First-principles data

Mg5ScPd3Zn3 (space group Imm2)
functional: HISS
remark: doubtful: it includes the strain energy of another functional's geometry
mixing energy relative to Sc$_{2}$PdZn and Mg$_{2}$PdZn in the Fm-3m structure: 11.97 meV atom⁻¹